The Cd_Zn defect in LN-type ZnSnO3 (1 out of 8) was studied in B3LYP, where its theoretical max. energy gap near E_F equals 3.266 eV and its theoretical energy of the lowest unoccupied state relative to the highest occupied state equals 3.266 eV. Experimentally, undoped ZnSnO3 (R3c) has a band gap of 3.4 eV.
Within DFT-r2SCAN, the Lu_Sc defect (site 2 of 2) in tetragonal Sc8GeAs5 (I-4) (1 out of 16) is found to have a substitution energy of 0.1 eV.
Within AM05, the neutral Pb_i defect in triclinic Pb3SSe2 (P-1) (24-atom supercell, referenced to the pure elements) (remark: doubtful: it includes the strain energy of another functional's geometry) is found to have an E_form of 2.2 eV.
cubic Mg2SiSe4 (Fd-3m) was studied in WC (remark: doubtful: it includes the strain energy of another functional's geometry), where its ΔE_f equals -0.8 eV per atom.
Within HSEsol, a sheet of Sn3GeS4Se4 (Pm) (1 layer) is found to have an EA of 5.3 eV.
cubic intermetallic Sc2RhZn (Fm-3m) was studied in DFT-PBEsol, where its volume equals 17 Å3/atom.
tetragonal intermetallic Yb4Ni8Sn3Pb (P4/mmm) was studied in DFT-r2SCAN (remark: doubtful), where its ΔE_f equals -0.1 eV per atom.
trigonal magnesium lanthanum palladium germanide MgLaPd2Ge2 (P-3m1) was studied in DFT-HSE06, where its theoretical band gap equals 0.0 eV.
Within PET-OMat-S (machine-learned potential), tetragonal intermetallic Mg4ZrAg5(110) (P4/mmm) (d_slab = 4.5 Å) is found to have a surface formation energy of 0.9 J m-2.
The (010) surface of Mg2LaPt (Cmcm) (15.5 Å film) was studied in rev-vdW-DF2, where its electronic density of states near the Fermi level (within about 0.2 eV) equals 0.604 states/eV per atom.
Within DFT (LDA), the (001) surface of BaSnS3 (Pnma) (21.8 Å film) is found to have an IP of 4.6 eV.
Within SevenNet-l3i5 (machine-learned potential), Cd2Cu3Ga (P63/mmc) is found to have a Hill shear modulus of 22.22 GPa, a VRH Young's modulus of 62.32 GPa, an elastic stiffness c11 of 134.9 GPa, an elastic stiffness c12 of 89.42 GPa, an elastic stiffness c13 of 88.79 GPa and an elastic stiffness c33 of 154.0 GPa.
rhombohedral lutetium telluride Lu2Te3(11-20) (R-3) (d_slab = 7.3 Å) was studied in DFT-PBEsol, where its surface formation energy equals 0.5 J m-2.
Within DFT-PBEsol, rhombohedral platinum gold antimonide Pt3AuSb8 (R-3) (remark: without LO-TO splitting) is found to have an ω_max(Γ) of 188 cm⁻¹.
The (11-20) surface of SrPb2Te3 (P-3m1) (11.5 Å film) was studied in SOGGA, where its EA equals 3.4 eV.
Within PET-OMat-S (machine-learned potential), tetragonal intermetallic Ti3TaCo8 (P-4m2) is found to have a ΔE_f of -0.3 eV per atom.